formula; system; functional; Wiberg bond index of the Si–O bond to the leaving group; IAO net charge q(Si) of the central atom [e]; q_IAO(leaving O) [e]; Si–F Wiberg index for the newly created bond
intermediate in the aqueous cleavage of the Si-O bond of Si(OH)3-OSi(OH)3 (a cluster model of SiO2) by two HF; "3 further explicit waters, etchant at 1 mol/L, its parts already together, associative path; at this point: adduct"; ωB97M-V/SMD//B3LYP-D4; 0.55; 1.92; -1.05; 0.49